crystal; case; functional; remark; result
a-InGaO (In:Ga = 1:5); O atom (bonded to 1 In and 2 Ga at 1.81 to 2.22 Å), no defects, quench #6; HSE06 on r2SCAN geometries; "such values missed their lab check; a learned potential made the glass"; quadrupole coupling C_Q of ¹⁷O 5.39 MHz
amorphous indium gallium zinc oxide with an atomic ratio of In:Ga:Zn = 1:3:2; "O atom (bonded to 1 In, 1 Ga and 1 Zn; 3.77 Å from the defect) at an O vacancy with one H 2.5 Å away (charge -1; as H on metal; the missing O was bonded to 2 In, 1 Ga and 1 Zn; the metals nearest to the vacant site are In at 1.8 Å, In at 1.9 Å, Ga at 2.3 Å, Zn at 2.5 Å and Zn at 3.7 Å)"; HSE06 on r2SCAN geometries; "such values missed their lab check; a learned potential made the glass; metals trap two of the electrons, and in HSE06 such forms are almost never as stable as charge +1"; quadrupole coupling C_Q of ¹⁷O 5.57 MHz
a-GaZnO (Ga:Zn = 2:1); "O atom (bonded to 2 Ga and 1 Zn; 3.67 Å from the defect) at interstitial H (charge +1; as a hydroxyl; nearest metals Zn at 2.4 Å, Ga at 2.5 Å, Ga at 2.8 Å, Ga at 2.8 Å and Ga at 2.9 Å)"; HSE06 on r2SCAN geometries; "such values missed their lab check; a learned potential made the glass; includes a lasting rearrangement of the glass"; quadrupole coupling C_Q of ¹⁷O -5.42 MHz
amorphous indium gallium zinc oxide with an atomic ratio of In:Ga:Zn = 4:1:1; "O atom (bonded to 4 In; 3.30 Å from the defect) at an O vacancy holding one H (charge -1; as H on metal; the missing O was bonded to 4 In; nearest metals In at 1.9 Å, In at 1.9 Å, In at 2.2 Å, In at 2.7 Å and In at 3.9 Å)"; LAK on r2SCAN geometries; "such values missed their lab check; a learned potential made the glass; it may ionize in a larger cell; metals trap two of the electrons, and in HSE06 such forms are almost never as stable as charge +1"; quadrupole coupling C_Q of ¹⁷O 2.00 MHz
amorphous indium gallium zinc oxide with an atomic ratio of In:Ga:Zn = 2:1:2; "O atom (bonded to 3 In and 1 Zn; 3.16 Å from the defect) at interstitial H (charge -1; as H on metal; nearest metals In at 1.8 Å, In at 2.0 Å, Zn at 2.4 Å, Zn at 2.7 Å and In at 3.2 Å)"; HSE06 on r2SCAN geometries; "such values missed their lab check; a learned potential made the glass; usually not the lowest form at this charge"; quadrupole coupling C_Q of ¹⁷O 1.75 MHz
amorphous In-Ga-Zn oxide (In:Ga:Zn = 1:4:1); O atom (bonded to 2 In and 2 Ga at 1.87 to 2.50 Å), defect-free, quenched sample 8; HSE06 on r2SCAN geometries; "such values missed their lab check; a learned potential made the glass"; quadrupole coupling C_Q of ¹⁷O 4.14 MHz
amorphous indium gallium zinc oxide with an atomic ratio of In:Ga:Zn = 2:3:1; "O atom (of a hydroxyl; neighbours Ga at 1.93 Å (which has 5 O), In at 2.14 Å (6 O); H at 0.977 Å; 0.98 Å from the defect) at interstitial H (charge -1; as a hydroxyl; nearest metals In at 2.6 Å, Ga at 2.6 Å, In at 2.7 Å, Ga at 2.8 Å and In at 2.8 Å)"; DFT-r2SCAN; "such values missed their lab check; a learned potential made the glass; metals trap two of the electrons, and in HSE06 such forms are almost never as stable as charge +1; includes a lasting rearrangement of the glass"; "quadrupole coupling C_Q of ¹⁷O -5.99 MHz; field-gradient asymmetry η 0.76"
a-InGaO (In:Ga = 1:2); "O atom (bonded to 1 In and 2 Ga; 3.66 Å from the defect) at an O vacancy (charge +2; the missing O was bonded to 3 Ga; nearest metals Ga at 1.8 Å, Ga at 2.1 Å, Ga at 2.8 Å, In at 3.1 Å and Ga at 3.5 Å)"; LAK on r2SCAN geometries; "such values missed their lab check; a learned potential made the glass"; quadrupole coupling C_Q of ¹⁷O -3.38 MHz
amorphous indium gallium zinc oxide with an atomic ratio of In:Ga:Zn = 1:2:1; "O atom (bonded to 2 Ga and 1 Zn; 2.96 Å from the defect) at an O vacancy (charge 0; the missing O was bonded to 1 In and 2 Zn; nearest metals Zn at 1.6 Å, In at 1.6 Å, Zn at 1.9 Å, Ga at 3.4 Å and Ga at 3.6 Å)"; HSE06 on r2SCAN geometries; "such values missed their lab check; a learned potential made the glass"; quadrupole coupling C_Q of ¹⁷O 5.86 MHz
amorphous indium gallium zinc oxide with an atomic ratio of In:Ga:Zn = 2:1:3; "O atom (bonded to 2 In and 2 Zn; 3.13 Å from the defect) at an O vacancy (charge 0; the missing O was bonded to 1 Ga and 3 Zn; nearest metals Ga at 1.6 Å, Zn at 1.7 Å, Zn at 1.9 Å, Zn at 2.4 Å and Zn at 3.4 Å)"; HSE06 on r2SCAN geometries; "such values missed their lab check; a learned potential made the glass"; quadrupole coupling C_Q of ¹⁷O -2.54 MHz
amorphous indium gallium zinc oxide with an atomic ratio of In:Ga:Zn = 2:1:1; "O atom (bonded to 2 In and 1 Ga; 3.99 Å from the defect) at an O vacancy holding one H (charge -1; as H on metal; the missing O was bonded to 1 In, 1 Ga and 1 Zn; nearest metals Ga at 1.5 Å, In at 1.8 Å, Zn at 2.1 Å, In at 3.6 Å and In at 3.6 Å)"; DFT-r2SCAN; "such values missed their lab check; a learned potential made the glass; it may ionize in a larger cell; metals trap two of the electrons, and in HSE06 such forms are almost never as stable as charge +1"; "quadrupole coupling C_Q of ¹⁷O 5.17 MHz; field-gradient asymmetry η 0.52"
amorphous In-Zn oxide (In:Zn = 2:1); "O atom (bonded to 2 In and 2 Zn; 3.10 Å from the defect) at an O vacancy holding one H (charge -1; as H on metal; the missing O was bonded to 3 In; nearest metals In at 1.8 Å, In at 2.0 Å, In at 3.0 Å, In at 3.5 Å and Zn at 3.5 Å)"; HSE06 on r2SCAN geometries; "such values missed their lab check; a learned potential made the glass; it may ionize in a larger cell; metals trap two of the electrons, and in HSE06 such forms are almost never as stable as charge +1; includes a lasting rearrangement of the glass"; quadrupole coupling C_Q of ¹⁷O -2.45 MHz
a-GaZnO (Ga:Zn = 1:1); "O atom (bonded to 1 Ga and 2 Zn; 3.83 Å from the defect) at interstitial H (charge +1; as a hydroxyl; nearest metals Zn at 2.5 Å, Ga at 2.5 Å, Zn at 2.5 Å, Zn at 2.6 Å and Ga at 2.8 Å)"; LAK on r2SCAN geometries; "such values missed their lab check; a learned potential made the glass; includes a lasting rearrangement of the glass"; quadrupole coupling C_Q of ¹⁷O 4.64 MHz
a-InGaO (In:Ga = 1:1); O atom (bonded to 3 In and 1 Ga at 1.87 to 2.35 Å), no defects, quench #5; HSE06 on r2SCAN geometries; "such values missed their lab check; a learned potential made the glass"; quadrupole coupling C_Q of ¹⁷O -2.04 MHz
a-GaZnO (Ga:Zn = 1:2); "O atom (bonded to 4 Zn; 3.52 Å from the defect) at interstitial H (charge -1; as H on metal; nearest metals Zn at 1.7 Å, Ga at 1.7 Å, Zn at 2.7 Å, Zn at 3.0 Å and Zn at 3.1 Å)"; DFT-r2SCAN; "such values missed their lab check; a learned potential made the glass; usually not the lowest form at this charge"; "quadrupole coupling C_Q of ¹⁷O -1.91 MHz; field-gradient asymmetry η 0.79"
a-GaZnO (Ga:Zn = 1:5); "O atom (bonded to 1 Ga and 2 Zn; 3.54 Å from the defect) at interstitial H (charge -1; as a hydroxyl; nearest metals Zn at 2.5 Å, Zn at 2.5 Å, Zn at 2.6 Å, Zn at 2.6 Å and Zn at 2.9 Å)"; HSE06 on r2SCAN geometries; "such values missed their lab check; a learned potential made the glass; it may ionize in a larger cell; metals trap two of the electrons, and in HSE06 such forms are almost never as stable as charge +1; includes a lasting rearrangement of the glass"; quadrupole coupling C_Q of ¹⁷O 5.57 MHz